Computed values

1. Cs2IrCl4F2 (C2/m): r2SCAN+rVV10 nearest neighbours (Ir–F) 1.94 Å, nearest neighbours (Ir–Cl) 2.33 Å, nearest neighbours (Cs–F) 2.99 Å
2. K2YHfS4 (P2/m): r2SCAN nearest neighbours (Hf–S) 2.60 Å, nearest neighbours (Y–S) 2.73 Å, nearest neighbours (K–S) 3.08 Å
3. Sc3RhPt2 (Cmmm): r2SCAN nearest neighbours (Sc–Rh) 2.79 Å, nearest neighbours (Sc–Pt) 2.82 Å
4. AgScUSe4 (Imma): r2SCAN+rVV10 nearest neighbours (Ag–Se) 2.63 Å, nearest neighbours (Sc–Se) 2.71 Å, nearest neighbours (U–Se) 2.82 Å